| compound | symmetry | case | theory | result | experiment |
|---|---|---|---|---|---|
| O | Cmcm | - | r2SCAN+D3(BJ) | onset of strong absorption (10 per μm) 1.402 eV; reflectance at 589 nm 43.28 %; refractive index at 589 nm 3.848; extinction coefficient at 589 nm 1.906; refractive index at 193 nm 3.316; extinction coefficient at 193 nm 0.665 | O2 (solid): refractive index = 1.25 (4 K) |
| TiCu<sub>3</sub>Al<sub>2</sub> | P6<sub>3</sub>/mmc | - | optB88-vdW | calculated band gap 0.00 eV | - |
| Fe<sub>2</sub>Si | P-3m1 | +1.6% uniaxial deformation along [0001] | DFT (PBEsol) | mean transverse strain -0.361 % | - |
| GaBr2I | C2/m | - | optB88-vdW | mean electron effective mass 0.62 electron masses | - |